Computed values

At the r²SCAN level, the (10-10) surface of NdAuSn [P63mc] (ending in half a plane of Nd over AuSn) shows an outward relaxation of surface Nd atoms relative to the slab center of -0.43 Å.
According to r²SCAN, the LiGe(103) surface [I4_1/amd] (terminated by Li2Ge over Ge and LiGe) has an outward relaxation of surface Li atoms relative to the slab center of -0.20 Å and an outward relaxation of surface Ge atoms relative to the slab center of 0.00 Å.
At the r2SCAN+U level, the (001) surface of Ca5FeSi6O18 [P-1] (ending in Si over 2 O) shows an outward relaxation of surface Si atoms relative to the slab center of -0.78 Å.
At the r²SCAN level, the ZnAgYCa(100) surface [P4mm] (terminated by a half layer of AgZn over CaY) shows an outward relaxation of surface Ag atoms relative to the slab center of -0.10 Å and an outward relaxation of surface Zn atoms relative to the slab center of -0.06 Å.
At the r²SCAN level, the EuNaAsS4(120) surface [Ama2] (terminated by a half layer of S over a half layer of EuS2, a half layer of S and As) shows an outward relaxation of surface S atoms relative to the slab center of 0.01 Å.
At the r²SCAN level, the (0001) surface of EuCuP [P63/mmc] (ending in half a plane of Eu over CuP) shows an outward relaxation of surface Eu atoms relative to the slab center of -0.25 Å.
According to r²SCAN, the ScBiTeO6(0001) surface [P-31c] (terminated by a half layer of Bi over 3 O) has an outward relaxation of surface Bi atoms relative to the slab center of -0.47 Å.
At the r²SCAN level, the (001) facet of calcium metaniobate (CaNb2O6) [C2/m] (terminated by O over Nb, O and O) shows an outward relaxation of surface O atoms relative to the slab center of 0.21 Å.
According to r2SCAN+rVV10, the (100) surface of beta-PtI2 [P21/c] (ending in I over Pt, I and I) has an outward relaxation of surface I atoms relative to the slab center of 0.00 Å.
At the r²SCAN level, the face-centered tetragonal indium(110) surface (terminated by In over In) shows an outward relaxation of surface In atoms relative to the slab center of -0.09 Å.
At the r2SCAN+U level, the (010) surface of Sr2CoRhO5 [Cmc21] (ending in half a plane of O over Co) shows an outward relaxation of surface O atoms relative to the slab center of -0.11 Å.
At the r²SCAN level, the PdMgSi(100) surface [P2_1/c] (terminated by Pd over MgSi) shows an outward relaxation of surface Pd atoms relative to the slab center of -0.33 Å.